First-principles data

Compound & Space group & Theory & Remark & Result & measured \\
\hline
hafnium oxide (HfO2) & #205 & MS2 & doubtful & harmonic average of the effective mass of holes over crystal directions 1.251 m_0 & - \\
nickel silicide (Ni2Si) & #225 & optB86b-vdW & - & E_f -0.4 eV per atom & Ni2Si (orthorhombic, Pnma): formation enthalpy -34.1 kcal/mol, or -0.493 eV/atom (298 K) \\